DFT results

When an interstitial C atom (C_i) in baddeleyite-type hafnium oxide (net spin 1 μB at charge -3 and 0 μB at charge -4, in a metastable form at charge -3) is calculated with r2SCAN + one-dimensional multiphonon theory with HSE06 coupling (remark: one charge is never the lowest (negative U); the same atoms are lower as another defect; the host also self-traps holes; from an extrapolated curve; other routes probably dominate; such values missed their lab check badly, and real capture can be far faster), the direct multiphonon-emission cross section for valence-band hole capture at 300 K, q = -4 is 2.8e-24 cm².